{"compound": "Dy2VO5", "space_group": "P21/c", "method": "derived from displacements and Berry phases for the dielectric response (r2SCAN+U)", "lowest polar phonon frequency [cm-1]": 86}
{"compound": "Gd₃InO₆", "space_group": "R3̄, No. 148", "method": "derived from displacements and Berry phases for the dielectric response (r2SCAN+rVV10)", "lowest polar phonon frequency [cm-1]": 188}
{"compound": "Mg2VWO6", "space_group": "P1", "method": "derived from displacements and Berry phases for the dielectric response (r2SCAN+U+rVV10)", "lowest polar phonon frequency [cm-1]": 200}
{"compound": "Sr2Cu(OH)6", "space_group": "P21/c", "method": "derived from displacements and Berry phases for the dielectric response (r2SCAN+U)", "lowest polar phonon frequency [cm-1]": 93}
{"compound": "rhombohedral BiFeO3", "space_group": "R3c", "method": "derived from displacements and Berry phases for the dielectric response (r2SCAN)", "lowest polar phonon frequency [cm-1]": 81}
{"compound": "Mn₉O₁₆Zn₃", "space_group": "P4̄m2, No. 115", "method": "derived from displacements and Berry phases for the dielectric response (r2SCAN)", "lowest polar phonon frequency [cm-1]": 125}
{"compound": "CuMnO₂", "space_group": "C2/m, No. 12", "method": "derived from displacements and Berry phases for the dielectric response (r2SCAN+U)", "lowest polar phonon frequency [cm-1]": 273}
{"compound": "MnWO₄ (manganese tungstate)", "space_group": "P2/c, No. 13", "method": "derived from displacements and Berry phases for the dielectric response (r2SCAN+U)", "lowest polar phonon frequency [cm-1]": 150}
{"compound": "Gd3GaO6", "space_group": "Cmc21", "method": "derived from displacements and Berry phases for the dielectric response (r2SCAN)", "lowest polar phonon frequency [cm-1]": 111}
{"compound": "LiNiPO4", "space_group": "Pnma", "method": "derived from displacements and Berry phases for the dielectric response (r2SCAN+U)", "lowest polar phonon frequency [cm-1]": 222}